Computed values

| formula | space group | method | remark | result |
|---|---|---|---|---|
| KBC | P63/mmc | HSEsol | - | atomic volume 11 Å3/atom |
| HgZn4S3Te2 | Imm2 | PBEsol | doubtful: the gap is so narrow that the bands may be inverted | conduction-band effective mass 0.08 m_0 |
| Ga2Al2TeS3Se2 | P1 | MACE-MPA-0 (machine-learned potential) | - | atomic volume 26 Å3/atom |
| Mg2CdZnSeS3 | Cm | vdW-DF-C09 | - | formation energy from the elements -1.1 eV per atom |